Calculated properties

According to PBEsol ΔSCF on r2SCAN+rVV10 geometries, a Cl atom (bonded to 3 Co of the surface) of the adsorbed product of the step HfCl4 → HfCl3* + Cl* on bare Co(0001) (coverage 1.19 per nm²) (remark: not checked against measurements; the product may have lower forms) has a core-level Cl 2p3/2 binding-energy shift (relative to Cl bonded to Hf in gaseous HfCl4, after adding the adsorbate-free surface's work function) of -2.34 eV.
At the r2SCAN ΔSCF on r2SCAN+rVV10 geometries level, a Cl atom (in AlCl3; bonded to Al, and to Ti of the surface; one of 3 alike) of reacted AlCl3 (inserted into a surface bond) on bare TiSi2 (001) substrate (C54 phase) (coverage 0.64 per nm²) (remark: not checked against measurements; the thin slab distorts; the surface is metastable, as it has a lower form; other products may be lower) shows a core-level Cl 2p3/2 binding-energy shift (relative to Cl bonded to Al in gaseous AlCl3, after adding the adsorbate-free surface's work function) of -3.33 eV, an initial-state part of the Cl 2p3/2 shift (relative to Cl bonded to Al in gaseous AlCl3, after adding the adsorbate-free surface's work function) of -0.56 eV and a final-state (screening) part of the Cl 2p3/2 shift (relative to Cl bonded to Al in gaseous AlCl3, after adding the adsorbate-free surface's work function) of -2.77 eV.
At the PBEsol ΔSCF on r2SCAN+rVV10 geometries level, a Cl atom (bonded to Si, and to Ru of the surface) of intact adsorbed SiMe3Cl on Ru(0001) (clean surface) (coverage 0.99 per nm²) (remark: not checked against measurements; at best metastable, as a reacted form is lower) shows a core-level Cl 2p3/2 binding-energy shift (relative to Cl bonded to Si in gaseous SiMe3Cl, after adding the adsorbate-free surface's work function) of -0.50 eV.
At the r2SCAN ΔSCF on r2SCAN+rVV10 geometries level, a Cl atom (bonded to Si, and to Mo of the surface) of intact adsorbed SiMe3Cl on Mo(110) (clean surface) (coverage 0.89 per nm²) (remark: not checked against measurements; at best metastable, as a reacted form is lower) shows a core-level Cl 2p3/2 binding-energy shift (relative to Cl bonded to Si in gaseous SiMe3Cl, after adding the adsorbate-free surface's work function) of -0.59 eV, an initial-state part of the Cl 2p3/2 shift (relative to Cl bonded to Si in gaseous SiMe3Cl, after adding the adsorbate-free surface's work function) of 1.96 eV and a final-state (screening) part of the Cl 2p3/2 shift (relative to Cl bonded to Si in gaseous SiMe3Cl, after adding the adsorbate-free surface's work function) of -2.55 eV.
According to HSE06 ΔSCF on r2SCAN+rVV10 geometries, a Cl atom (in Cl3H2NTa; bonded to Ta; one of 3 alike) of the adsorbed product of the step N-TaCl4* + NH3 → N-TaCl3(NH2)* + HCl (earlier: TaCl5 binds at N-H and loses Cl as HCl) on β-Si3N4 (0001) facet functionalized with NH2 at 6.0/nm² and NH at 6.0/nm² (coverage 0.67 per nm²) (remark: not checked against measurements; the product may have lower forms) has a core-level Cl 2p3/2 binding-energy shift (relative to Cl bonded to Ta in gaseous TaCl5, the mean over its unlike such atoms) of -3.54 eV.
At the PBEsol ΔSCF on r2SCAN+rVV10 geometries level, a Cl atom (bonded to Hf, and to Ge of the surface) of intact adsorbed HfCl4 on pristine p(2×2)-reconstructed Ge(100) with buckled dimers (coverage 0.78 per nm²) (remark: not checked against measurements) shows a core-level Cl 2p3/2 binding-energy shift (relative to Cl bonded to Hf in gaseous HfCl4) of -2.11 eV.
According to PBEsol ΔSCF on r2SCAN+rVV10 geometries, a Cl atom (bonded to Si of the surface) of reacted SiCl4 (split into Cl3Si (on O) and Cl (on Si)) on amorphous SiO2 surface with Si-CH3 species at an areal density of 4.1 nm⁻² (coverage 0.69 per nm²) (remark: not checked against measurements; one small patch, and a learned potential made the glass; other products may be lower) has a core-level Cl 2p3/2 binding-energy shift (relative to Cl bonded to Si in gaseous SiCl4) of -1.53 eV.
According to HSE06 ΔSCF on r2SCAN+rVV10 geometries, a Cl atom (in C3H7Cl2Si; bonded to Si; one of 2 alike) of reacted Si(nPr)Cl3 (split into C3H7Cl2Si (on O) and Cl (on Hf)) on am-HfO2 with a surface OH concentration of 6.7 per nm² (coverage 0.84 per nm²) (remark: not checked against measurements; one small patch, and a learned potential made the glass; other products may be lower) has a core-level Cl 2p3/2 binding-energy shift (relative to Cl bonded to Si in gaseous Si(nPr)Cl3) of -1.51 eV.
At the PBEsol ΔSCF on r2SCAN+rVV10 geometries level, a Cl atom (in Cl2MoO2; bonded to Mo, and to Ga of the surface) of reacted MoO2Cl2 (split into ClMoO2 (on Ga and N) and Cl (on Ga)) on bare GaN(10-10) (coverage 1.01 per nm²) (remark: not checked against measurements; other products may be lower) shows a core-level Cl 2p3/2 binding-energy shift (relative to Cl bonded to Mo in gaseous MoO2Cl2) of -2.63 eV.
At the RPBE ΔSCF on r2SCAN+rVV10 geometries level, a Cl atom (in Cl2Mo; bonded to Mo, and to W of the surface; one of 2 alike) of reacted MoCl5 (split into Cl2Mo (on W) and 3 × Cl (on W)) on W(110) (clean surface) (coverage 0.88 per nm²) (remark: not checked against measurements; other products may be lower) shows a core-level Cl 2p3/2 binding-energy shift (relative to Cl bonded to H in gaseous HCl, after adding the adsorbate-free surface's work function) of -3.73 eV.
According to PBEsol ΔSCF on r2SCAN+rVV10 geometries, a Cl atom (in Cl2Ti; bonded to Ti; one of 2 alike) of the adsorbed product of the step O-H* + O-TiCl3* → (O)2TiCl2* + HCl (earlier: TiCl4 binds at O-H and loses Cl as HCl) on hydroxylated alpha-phase Al2O3 (0001) with 15.3 × 10¹⁴ bridging OH groups per cm² (coverage 0.73 per nm²) (remark: not checked against measurements; the product may have lower forms) has a core-level Cl 2p3/2 binding-energy shift (relative to Cl bonded to Ti in gaseous TiCl4) of -3.68 eV.
According to PBEsol ΔSCF on r2SCAN+rVV10 geometries, a Cl atom (bonded to Si, and to Ir of the surface; one of 2 alike) of intact adsorbed SiHCl3 on Ir(111), with a quarter layer of O in fcc hollows (2×2) (coverage 0.98 per nm²) (remark: not checked against measurements; partly dissociated, with a bond stretched by over 18%; at best metastable, as a reacted form is lower) has a core-level Cl 2p3/2 binding-energy shift (relative to Cl bonded to Si in gaseous SiHCl3, after adding the adsorbate-free surface's work function) of -2.70 eV.